Calculated properties

When a substitutional O impurity at the N site in Zn2In3Sn2N7 in P3 is calculated with a hydrogen-like model (on r2SCAN+rVV10's band mass) (remark: a hydrogen-like estimate), the dopant donor ionisation energy from the conduction-band edge is 0.01 eV and the depth of the defect's deepest level from the nearer band edge is 0.01 eV.

When a substitutional In impurity at the Cd site in CuCd2GaS4 in I-42m is calculated with a hydrogen-like model (on r2SCAN's band mass) (remark: a hydrogen-like estimate), the dopant donor ionisation energy from the conduction-band edge is 0.02 eV and the depth of the defect's deepest level from the nearer band edge is 0.02 eV.